First-principles data

Within r²SCAN+D3(BJ)+SOC, a trigonal AlInPSb(11-20) slab (P3m1, #156) (film thickness 4.2 Å) (remark: doubtful: it includes the strain energy of another functional's geometry) is found to have a surface energy per unit area of 0.53 J m-2.
an orthorhombic MoPd₂Si₃(010) slab (Pmc2₁, #26) (film thickness 18.3 Å) was studied in DFT (PBEsol), where its surface energy per unit area equals 2.77 J m-2.
Within DFT (PBEsol), an orthorhombic CdCu₂S₂SiTe₂(110) slab (Fmm2, #42) (film thickness 11.5 Å) is found to have a surface energy per unit area of 0.43 J m-2.
Within SevenNet-0 (machine-learned potential), a monoclinic Ti₂W(010) slab (P2₁/m, #11) (film thickness 11.2 Å) is found to have a surface energy per unit area of 2.32 J m-2.